Simulation summary

WC gives a two-dimensional (2D) nanosheet of ordered GaTe0.375Se0.125S0.5 an enthalpy of formation of -0.5 eV atom⁻¹. PBEsol+D3(BJ) gives In2Ga4Se3S3 [Cm] (remark: doubtful: it includes the strain energy of another functional's geometry) an enthalpy of formation of -0.6 eV atom⁻¹. optB88-vdW predicts that HfZrN2I2 [R3m] (remark: doubtful: it includes the strain energy of another functional's geometry) has an enthalpy of formation of -1.7 eV atom⁻¹. PET-OMat-S (machine-learned potential) predicts that ordered Ge0.5Si2.5PN3 [Pm] has an enthalpy of formation of -0.6 eV atom⁻¹. r2SCAN meta-GGA predicts that ordered CdS0.2Se0.8 [Imm2] has an enthalpy of formation of -0.8 eV atom⁻¹. DFT (PBE) gives a two-dimensional (2D) nanosheet of ordered As2Se1.5S1.5 an enthalpy of formation of -0.1 eV atom⁻¹. DFT (PBEsol) gives CdSnPAs [R3m] an enthalpy of formation of 0.0 eV atom⁻¹. MACE-MPA-0 (machine-learned potential) predicts that Bi2Sb2SeSTe4 [Cm] has an enthalpy of formation of -0.2 eV atom⁻¹.